ZnCl₂ (Pa3̄, no. 205)
functional: r²SCAN
heat of formation: -1.19 eV/atom
observed: ZnCl2 (phase not stated): formation enthalpy -415.89 kJ/mol (298 K)

Tl₂VBr₅ (Cmcm, no. 63)
functional: r²SCAN+U+rVV10
heat of formation: -0.98 eV/atom